Within r²SCAN, an In atom (bonded to 5 O; to 6 O without the defect; 2.38 Å from the defect) at an O vacancy with one H 2.5 Å away (charge -1; as H on metal; the missing O was bonded to 3 In and 1 Ga; the metals nearest to the vacant site are Ga at 1.6 Å, In at 2.1 Å, In at 2.2 Å, In at 2.4 Å and In at 3.6 Å) in amorphous In-Ga-Zn-O (In:Ga:Zn = 10:1:1) (remark: such values missed their lab check, which had only other elements; a learned potential made the glass; the structure isn't a minimum in HSE06; metals trap two of the electrons, and in HSE06 such forms are almost never as stable as charge +1; the sign means little, as η is near 1) is found to have a ¹¹⁵In quadrupole coupling C_Q (eQV_zz/h) of 245 MHz and an electric field gradient asymmetry parameter of 0.98.
Within HSE06 on r2SCAN geometries, an In atom (bonded to 5 O; 3.69 Å from the defect) at an O vacancy holding two H (charge 0; as two H on metals; the missing O was bonded to 4 In; nearest metals In at 1.9 Å, In at 2.1 Å, In at 2.4 Å, In at 2.6 Å and In at 3.4 Å) in amorphous indium-zinc oxide (2:1 In:Zn) (remark: such values missed their lab check, which had only other elements; a learned potential made the glass) is found to have a ¹¹⁵In quadrupole coupling C_Q (eQV_zz/h) of -208 MHz.
An In atom (neighbours O at 2.10, 2.17, 2.20 and 2.23 Å; H at 1.75 Å; nearest metal In at 3.02 Å; 1.75 Å from the defect) at an O vacancy holding one H (charge -1; as H on metal; the missing O was bonded to 4 In; nearest metals In at 1.9 Å, In at 2.0 Å, In at 2.3 Å, In at 2.9 Å and Zn at 3.7 Å) in amorphous indium-zinc oxide (5:1 In:Zn) was studied in r²SCAN (remark: such values missed their lab check, which had only other elements; a learned potential made the glass; it may ionize in a larger cell; metals trap two of the electrons, and in HSE06 such forms are almost never as stable as charge +1), where its ¹¹⁵In quadrupole coupling C_Q (eQV_zz/h) equals -400 MHz and its electric field gradient asymmetry parameter equals 0.32.
An In atom (bonded to 7 O; 3.56 Å from the defect) at an O vacancy (charge +2; the missing O was bonded to 2 Ga; nearest metals Ga at 2.2 Å, Ga at 2.7 Å, Ga at 2.9 Å, In at 3.4 Å and In at 3.5 Å) in amorphous In-Ga oxide (In:Ga = 1:2) was studied in LAK on r2SCAN geometries (remark: such values missed their lab check, which had only other elements; a learned potential made the glass), where its ¹¹⁵In quadrupole coupling C_Q (eQV_zz/h) equals -52 MHz.
Within LAK on r2SCAN geometries, an In atom (bonded to 5 O; 3.21 Å from the defect) at an O vacancy holding one H (charge -1; as H on metal; the missing O was bonded to 1 In and 2 Ga; nearest metals Ga at 1.6 Å, In at 1.7 Å, Ga at 2.1 Å, In at 3.5 Å and In at 3.6 Å) in amorphous In-Ga-Zn-O (In:Ga:Zn = 4:1:1) (remark: such values missed their lab check, which had only other elements; a learned potential made the glass; it may ionize in a larger cell; metals trap two of the electrons, and in HSE06 such forms are almost never as stable as charge +1; the sign means little, as η is near 1) is found to have a ¹¹⁵In quadrupole coupling C_Q (eQV_zz/h) of 114 MHz.
Within HSE06 on r2SCAN geometries, an In atom (neighbours O at 2.05, 2.05, 2.14, 2.27 and 2.50 Å; nearest metal Ga at 3.12 Å; 2.28 Å from the defect) at an O vacancy (charge +2; the missing O was bonded to 2 In, 1 Ga and 1 Zn; nearest metals In at 2.3 Å, In at 2.6 Å, Zn at 2.7 Å, Ga at 2.7 Å and In at 3.4 Å) in amorphous In-Ga-Zn oxide (In:Ga:Zn = 2:3:1) (remark: such values missed their lab check, which had only other elements; a learned potential made the glass) is found to have a ¹¹⁵In quadrupole coupling C_Q (eQV_zz/h) of -288 MHz and an electric field gradient asymmetry parameter of 0.85.
An In atom (bonded to 5 O at 2.07 to 2.23 Å) in amorphous In2O3 (defect-free, quenched sample 6) was studied in r2SCAN with semicore states (remark: such values missed their lab check, which had only other elements; a learned potential made the glass; the sign means little, as η is near 1), where its ¹¹⁵In quadrupole coupling C_Q (eQV_zz/h) equals 256 MHz.
An In atom (bonded to 5 O; 3.80 Å from the defect) at an O vacancy holding one H (charge +1; as H on metal; the missing O was bonded to 1 In, 1 Ga and 2 Zn; nearest metals Ga at 1.9 Å, Zn at 2.3 Å, In at 2.5 Å, Zn at 2.6 Å and Ga at 3.2 Å) in amorphous In-Ga-Zn-O (In:Ga:Zn = 3:2:1) was studied in LAK on r2SCAN geometries (remark: such values missed their lab check, which had only other elements; a learned potential made the glass; includes a lasting rearrangement of the glass), where its ¹¹⁵In quadrupole coupling C_Q (eQV_zz/h) equals 166 MHz.
Within LAK on r2SCAN geometries, an In atom (bonded to 5 O and 1 H; to 6 O without the defect; 1.95 Å from the defect) at an O vacancy holding two H (charge 0; as two H on metals; the missing O was bonded to 3 In and 1 Ga; nearest metals Ga at 2.1 Å, In at 2.2 Å, In at 2.2 Å, In at 2.3 Å and In at 3.6 Å) in amorphous indium-gallium oxide (3:1 In:Ga) (remark: such values missed their lab check, which had only other elements; a learned potential made the glass) is found to have a ¹¹⁵In quadrupole coupling C_Q (eQV_zz/h) of 91 MHz.
Within r²SCAN, an In atom (bonded to 5 O; 2.40 Å from the defect) at interstitial H (charge -1; as a hydroxyl; nearest metals In at 2.4 Å, In at 2.6 Å, Zn at 2.6 Å, Zn at 2.8 Å and Ga at 2.9 Å) in melt-quenched amorphous InGaZnO₄ (quench rate 270 K/ps) (remark: such values missed their lab check, which had only other elements; a learned potential made the glass; it may ionize in a larger cell; metals trap two of the electrons, and in HSE06 such forms are almost never as stable as charge +1; includes a lasting rearrangement of the glass) is found to have a ¹¹⁵In quadrupole coupling C_Q (eQV_zz/h) of -189 MHz and an electric field gradient asymmetry parameter of 0.65.
An In atom (bonded to 7 O; to 6 O without the defect; 3.88 Å from the defect) at an O vacancy (charge +2; the missing O was bonded to 3 In and 1 Zn; nearest metals In at 2.1 Å, In at 2.4 Å, In at 2.7 Å, Zn at 2.8 Å and Zn at 3.4 Å) in amorphous In-Ga-Zn oxide (In:Ga:Zn = 2:1:3) was studied in LAK on r2SCAN geometries (remark: such values missed their lab check, which had only other elements; a learned potential made the glass; includes a lasting rearrangement of the glass), where its ¹¹⁵In quadrupole coupling C_Q (eQV_zz/h) equals -181 MHz.
Within HSE06 on r2SCAN geometries, an In atom (bonded to 5 O; 2.58 Å from the defect) at an O vacancy holding one H (charge -1; as H on metal; the missing O was bonded to 3 In and 1 Ga; nearest metals Ga at 1.6 Å, In at 1.8 Å, In at 2.3 Å, In at 2.7 Å and In at 3.4 Å) in amorphous In-Ga-Zn-O (In:Ga:Zn = 3:1:1) (remark: such values missed their lab check, which had only other elements; a learned potential made the glass; metals trap two of the electrons, and in HSE06 such forms are almost never as stable as charge +1) is found to have a ¹¹⁵In quadrupole coupling C_Q (eQV_zz/h) of -115 MHz.
An In atom (bonded to 6 O; to 5 O without the defect; 3.56 Å from the defect) at an O vacancy (charge +2; the missing O was bonded to 4 In; nearest metals In at 2.1 Å, In at 2.2 Å, In at 2.4 Å, In at 2.7 Å and In at 3.2 Å) in amorphous In-Ga oxide (In:Ga = 2:1) was studied in HSE06 on r2SCAN geometries (remark: such values missed their lab check, which had only other elements; a learned potential made the glass), where its ¹¹⁵In quadrupole coupling C_Q (eQV_zz/h) equals -187 MHz.
Within LAK on r2SCAN geometries, an In atom (bonded to 5 O at 2.11 to 2.25 Å) in amorphous In-Zn oxide (In:Zn = 1:2) (defect-free, quenched sample 3) (remark: such values missed their lab check, which had only other elements; a learned potential made the glass) is found to have a ¹¹⁵In quadrupole coupling C_Q (eQV_zz/h) of -160 MHz.
An In atom (bonded to 5 O at 2.10 to 2.15 Å) in amorphous indium-gallium oxide (1:1 In:Ga) (no defects, quench #6) was studied in LAK on r2SCAN geometries (remark: such values missed their lab check, which had only other elements; a learned potential made the glass), where its ¹¹⁵In quadrupole coupling C_Q (eQV_zz/h) equals 193 MHz.
An In atom (bonded to 5 O; 3.73 Å from the defect) at an O vacancy holding one H (charge +1; as H on metal; the missing O was bonded to 2 In and 2 Zn; nearest metals Zn at 1.7 Å, In at 2.0 Å, In at 2.6 Å, Zn at 2.8 Å and Zn at 3.0 Å) in amorphous In-Ga-Zn-O (In:Ga:Zn = 5:1:6) was studied in LAK on r2SCAN geometries (remark: such values missed their lab check, which had only other elements; a learned potential made the glass), where its ¹¹⁵In quadrupole coupling C_Q (eQV_zz/h) equals 83 MHz.